First-principles data

A C atom (bonded to 3 H and N; one of 8 alike) of intact adsorbed Ti(NMe2)4 on bare W(110) (coverage 0.88 per nm²) was studied in PBEsol ΔSCF on r2SCAN+rVV10 geometries (remark: not checked against measurements; at best metastable, as a reacted form is lower; the hole is probably overscreened in this small cell; a charge-transfer final state, so the main line may lie higher), where its core-level C 1s binding-energy shift (relative to C bonded to 3 H and N in gaseous Ti(NMe2)4, a mean over 8 such atoms, after adding the adsorbate-free surface's work function) equals 0.22 eV.